r2SCAN on r2SCAN+rVV10 geometries run on Pca2_1 Hf0.5Zr0.5O2 (101) slab in vacuum (12 cation layers), polar axis: c, ordering: alternate Hf/Zr planes, supercell: 1×2, O²⁻ transferred from negative to positive face: 1 per 74 Å² (remark: not checked against measurements) finished: surface energy (mean of both faces) = 1.82 J/m2, energy relative to the bulk monoclinic (P21/c) phase = 402.3 meV per cation, energy of the crystal that it was cut from relative to the bulk monoclinic (P21/c) phase = 54.6 meV per cation, energy change from the bare film (per pair of charges put on the faces, negative if favorable) = -2.229 eV, vacuum level at the polarization's positive face minus that at its negative face = 0.96 eV
HSE06 on r2SCAN+rVV10 geometries run on a free-standing (010) film of 6 cation layers cut from monoclinic (P21/c) ZrO2, with 2 HF taken up on each face per 27 Å² cell (remark: not checked against measurements) finished: surface energy (mean of both faces, relative to the crystal and free HF at 0 K) = -0.83 J/m2, energy relative to the bulk monoclinic (P21/c) phase and free HF at 0 K = -230.3 meV per cation, energy change from the bare film (per HF taken up, negative if favorable) = -1.775 eV
r2SCAN on r2SCAN+rVV10 geometries run on slab model of the antipolar orthorhombic Pbca HfO2 (100) surface (free-standing, 6 cation layers), Miller indices referred to a 10.0 × 5.2 × 5.0 Å cell, 2 NH3 adsorbed per 26 Å² surface cell on each side (remark: not checked against measurements) finished: surface energy (mean of both faces, relative to the crystal and free NH3 at 0 K) = 0.74 J/m2, energy relative to the bulk monoclinic (P21/c) phase and free NH3 at 0 K = 245.7 meV per cation, energy of the crystal that it was cut from relative to the bulk monoclinic (P21/c) phase = 44.1 meV per cation, energy change from the bare film (per NH3 taken up, negative if favorable) = -1.128 eV
PBEsol on r2SCAN+rVV10 geometries run on 6-cation-layer brookite TiO2(001) slab in vacuum, Miller indices referred to a 9.2 × 5.4 × 5.1 Å cell, 5 HF adsorbed per 50 Å² surface cell on each side (remark: not checked against measurements) finished: surface energy (mean of both faces, relative to the crystal and free HF at 0 K) = -1.07 J/m2, energy change from the bare film (per HF taken up, negative if favorable) = -1.310 eV
LDA on r2SCAN+rVV10 geometries run on unsupported (001) nanosheet of 6 cation layers taken from the θ polymorph of Al2O3 (C2/m), Miller indices referred to a 11.8 × 2.9 × 5.6 Å cell, 2×1 surface cell, 3 H2O adsorbed per 34 Å² cell on each surface (remark: the same calculation in r2SCAN+rVV10 missed its lab check) finished: surface energy (mean of both faces, relative to the crystal and free H2O at 0 K) = -0.84 J/m2, energy change from the bare film (per H2O taken up, negative if favorable) = -2.472 eV